Computed values

orthorhombic Fe2PtNi (Pmm2) ((010) biaxial strain, ε∥ = -1.5%, ε⊥ = 0) was studied in PBEsol, where its mean distance to the nearest neighbour equals 2.505 Å, its shortest distance from Fe to its first shell of neighbours equals 2.473 Å and its longest distance from Fe to its first shell of neighbours equals 2.630 Å.